First-principles data

B1 ZnO (ε_biax = +1.6% in the (001) plane) was studied in PET-OMat-S (machine-learned potential), where its strain energy Es equals 2.370 meV per atom and its average in-plane stress (σxx + σyy)/2 (tensile > 0) equals 2.266 GPa.